formula  system  theory  remark  E_B(W 4f, with defect) − E_B(W 4f, same atom without defect) [eV]
sandwich of m-phase HfO₂(010) between tungsten (110) slabs (oxygen content raised by 5.6 atoms per nm²)  W atom (bonded to 1 C at 2.03 Å, 1 O at 2.55 Å and 9 W at 2.65 to 3.19 Å; bonded to the added C; in the electrode's outer plane) at C on O's site (1.5 Å outside the electrode's outer plane) in a stack  LAK ΔSCF on r2SCAN geometries  atoms' shifts narrowly missed their lab check; one small model of the interface  -0.21